{"compound": "h-BN", "space_group": "P63/mmc", "system": "C on B's site next to a vacancy of N, at the measured lattice, charge +1, spin 1/2, about C2v symmetry, nucleus: B with 3 N at 1.42 to 1.48 Å, 2.42 Å from the atom with the most spin, mean of 2 alike", "method": "DD-PBE0 on HSE06 geometries", "isotropic component of the boron-11 hyperfine interaction [MHz]": 26.1, "b(¹¹B) (A∥ = a + 2b) [MHz]": 3.09, "C_Q(¹¹B) [MHz]": 3.64, "spin density integrated over the atom's Voronoi cell [electrons]": 0.025}